Tl2CdSnTe4 in I-42m by r²SCAN → density 7.03 g/cm³, energy above competing phases -8 meV/atom, cohesive energy 2.59 eV/atom
Ti3AlC2 in P63/mmc by r2SCAN+rVV10 → density 4.28 g/cm³, energy above competing phases -9 meV/atom, cohesive energy 6.55 eV/atom, states at Fermi level 0.28 per eV per atom [experiment: density = 4.2 g/cm³ (312 MAX phase)]